DFT results

| Crystal | System | Theory | Result |
|---|---|---|---|
| gaseous Zr(NH2)(NMe2)⁻ | doublet, anion of: amido(dimethylamido)zirconium | ωB97X-D3(BJ) | shortest central atom–ligand distance d(Zr–N) 2.065 Å; longest Zr–N distance from the central atom to a ligand 2.074 Å; bond angle ∠(N–Zr–N) 133 degrees |
| gaseous Zr(NH2)2(NMe2)2 | name: diamidobis(dimethylamido)zirconium | ωB97X-D3(BJ) | shortest central atom–ligand distance d(Zr–N) 2.039 Å; longest Zr–N distance from the central atom to a ligand 2.060 Å; smallest angle subtended at zirconium by two bonded nitrogen atoms 107 degrees; largest nitrogen–zirconium–nitrogen bond angle 112 degrees |
| gaseous Zr(NMe2)4(SMe2) | - | PBE0-D3(BJ) | d_min(Zr-N), central atom to ligand 2.064 Å; maximum Zr-N distance between the central atom and its ligands 2.075 Å; distance from the central Zr to the ligand S atom 2.950 Å; IAO atomic charge at the Zr center 1.34 e; QTAIM charge on the central Zr 2.40 e |
| gaseous Zr(NMe2)2(OH)2 | name: bis(dimethylamido)dihydroxozirconium | ωB97X-D3(BJ) | shortest central atom–ligand distance d(Zr–N) 2.028 Å; longest Zr–N distance from the central atom to a ligand 2.040 Å; center–ligand internuclear distance R(Zr–O) 1.949 Å; bond angle ∠(N–Zr–N) 106 degrees; minimum N-Zr-O angle 107 degrees; ∠(N–Zr–O)_max 112 degrees |
| gaseous Zr(NMe2)3(Me-amd) | Me-amd: N,N'-dimethylacetamidinato | PBE0-D3(BJ) | d_min(Zr-N), central atom to ligand 2.034 Å; maximum Zr-N distance between the central atom and its ligands 2.320 Å; IAO atomic charge at the Zr center 1.41 e; QTAIM charge on the central Zr 2.45 e |
| gaseous Zr(NH2)3(NMe2) | - | PBE0-D3(BJ) | d_min(Zr-N), central atom to ligand 2.029 Å; maximum Zr-N distance between the central atom and its ligands 2.056 Å; IAO atomic charge at the Zr center 1.47 e; QTAIM charge on the central Zr 2.46 e |
| gaseous Zr(NCO)4⁺ | doublet, cation of: tetrakis(isocyanato)zirconium | ωB97X-D3(BJ) | shortest central atom–ligand distance d(Zr–N) 1.976 Å; longest Zr–N distance from the central atom to a ligand 2.089 Å; smallest angle subtended at zirconium by two bonded nitrogen atoms 74 degrees; largest nitrogen–zirconium–nitrogen bond angle 116 degrees |
| gaseous Zr(NEt2)4 | name: tetrakis(diethylamido)zirconium | ωB97X-D3(BJ) | shortest central atom–ligand distance d(Zr–N) 2.051 Å; longest Zr–N distance from the central atom to a ligand 2.064 Å; smallest angle subtended at zirconium by two bonded nitrogen atoms 106 degrees; largest nitrogen–zirconium–nitrogen bond angle 116 degrees |